DFT results

According to rev-vdW-DF2//r2SCAN+rVV10, H2O adsorbed on a full inhibitor layer of butanethiol (bound by BuSH + OH* → C4H9S* + H2O; 3.8 per nm²) on disordered RuO₂ on Ru(0001) with an OH density of 3.8 nm⁻² (ruthenium native-oxide model) (A = 1.57 nm² per cell) (remark: r2SCAN+rVV10 missed its lab check on layers' densities and losses; its electronic state is in doubt; one patch of a glass that a learned potential made) has a molecular adsorption energy (negative if bound) of -0.74 eV.

According to transition-state theory on r2SCAN+rVV10, the reaction C2H5O* + H2 → EtOH + H* at a full inhibitor layer of ethanol (bound by EtOH + OH* → C2H5O* + H2O; 3.4 per nm²) on model native oxide of W: a-WO₃, 4.1 OH nm⁻² (cell footprint 1.46 nm², gas pressure set to 10 Pa) (remark: this method missed its lab check on layers' densities and losses; one patch of a glass that a learned potential made; the loss may only thin the layer) has a log10 of the net rate per site in s⁻¹, ignoring competing reactions (150 °C) of -20.6, a log10 of the net rate per site in s⁻¹, ignoring competing reactions (250 °C) of -16.2, a log10 of the net rate per site in s⁻¹, ignoring competing reactions (350 °C) of -13.2 and a log10 of the net rate per site in s⁻¹, ignoring competing reactions (450 °C) of -11.0.

At the r2SCAN+rVV10 level, the reaction [C6H6N]* + Si2Cl6 → Cl* + [C6H6N]Si(SiCl3)Cl2 at a full inhibitor layer of aniline (bound by aniline → C6H6N* + ½ H2; 5.4 per nm²) on bare copper(111) (A = 1.48 nm² per cell) (remark: not checked against measurements; a higher saddle may lie on the way; a surface atom is drawn up, over an unknown barrier; an inhibitor lifts off the surface, over an unknown barrier; an unconfirmed saddle) shows a transition-state energy (relative to the separated reactants) of 1.63 eV and an activation barrier (from the adsorbed state) of 1.97 eV.

At the optB88-vdW//r2SCAN+rVV10 level, the reaction Si-H* + Hf(NMe2)4 → Si-NMe2* + HfH(NMe2)3 (Hf(NMe2)4 = tetrakis(dimethylamido)hafnium) on β-Si3N4(0001) with 6.0 Si-H and 6.0 NH per nm² (1.50 nm² cell) (remark: r2SCAN+rVV10 missed its lab check on barriers) shows an activation barrier (from the adsorbed state) of 1.35 eV and a transition-state energy (relative to the separated reactants) of 0.39 eV.

At the r2SCAN+rVV10 level, the reaction NiCp2 → Ni(C5H5)* + C5H5* (NiCp2 = bis(cyclopentadienyl)nickel) at a full inhibitor layer of aniline (bound by aniline → C6H6N* + ½ H2; 4.5 per nm²), less one molecule per cell, on clean (100)-oriented TiN surface (A = 1.78 nm² per cell) (remark: not checked against measurements; from a constrained structure, not a true saddle) shows a transition-state energy (relative to the separated reactants) of 3.01 eV, an activation barrier (from the adsorbed state) of 3.70 eV and a shift of the transition-state energy by the inhibitor (inhibited less uninhibited surface, each at its best site) of 4.40 eV.

At the r2SCAN+rVV10 level, the reaction Ge-H* + MoO2Cl2 → Ge-(MoO2Cl2·H)* on 2×1-reconstructed Ge(100) with both atoms of each dimer terminated by one H apiece (A = 1.28 nm² per cell) (remark: not checked against measurements) shows a reaction energy (from the separated reactants to the adsorbed products) of -0.21 eV.

At the transition-state theory on rev-vdW-DF2//r2SCAN+rVV10 level, the reaction [C4H9S]* + AlH3(NMe3) → H* + [C4H9S]AlH2(NMe3)* (AlH3(NMe3) = trihydrido(trimethylamine)aluminium) at a full inhibitor layer of butanethiol (bound by BuSH → C4H9S* + ½ H2; 5.7 per nm²), less one molecule per cell, on bare Ru(0001) (1.57 nm² cell, gas at 10 Pa) (remark: not checked against measurements; a higher saddle may lie on the way; an upper limit; other bonds change too; with estimated vibrations) shows a log10 of the net rate per site in s⁻¹, ignoring competing reactions (150 °C) of 4.4, a log10 of the net rate per site in s⁻¹, ignoring competing reactions (250 °C) of 4.4 and a log10 of the net rate per site in s⁻¹, ignoring competing reactions (350 °C) of 3.9.

At the transition-state theory on rev-vdW-DF2//r2SCAN+rVV10 level, AlCl3 adsorbed on a full inhibitor layer of butanethiol (bound by BuSH → C4H9S* + ½ H2; 6.1 per nm²), less one molecule per cell, on bare tungsten(110) (cell footprint 1.48 nm², gas pressure set to 10 Pa) (remark: not checked against measurements; it binds more strongly between the inhibitors; the reference layer relaxed to a lower form; with estimated vibrations) shows a log10 of the equilibrium fractional coverage by the intact molecule, ignoring reactions (250 °C) of -8.9.